We ran r2SCAN+rVV10 on w-AlN:B with B at 8.33% of cation sites ((0001) film, +3% biaxial strain, one Al44B4N48 SQS, single-domain) (remark: not checked against measurements) and found that its stiffness coefficient C11 is 360 GPa, its stiffness coefficient C12 is 101 GPa, its stiffness coefficient C13 is 110 GPa, its stiffness coefficient C33 is 307 GPa and its stiffness coefficient C44 is 135 GPa.